r2SCAN+rVV10 predicts that Mg11CdZn12O24 [Pm] has an electron DOS mass of 0.30 m_e, a hole DOS mass of 6.93 m_e, a smallest splitting between the lowest and next conduction bands near the conduction band minimum of 2.22 eV, an electron effective mass in the lightest direction of 0.30 m_e, a heaviest principal electron mass of 0.31 m_e and a magnitude of the exchange splitting of the conduction band edge of 0.00 eV.